DFT results

DFT-PBEsol predicts that the (010) surface of SrCa3Ge2 in Pmc21 (9.0 Å film) has a specific surface energy of 0.7 J/m².

DFT-HSE06 gives the (11$\bar{2}$0) face of Sn$_{2}$AuNi$_{2}$ in P3m1, trigonal (thickness t = 4.3 Å) (remark: doubtful: it includes the strain energy of another functional's geometry) a specific surface energy of 1.1 J/m².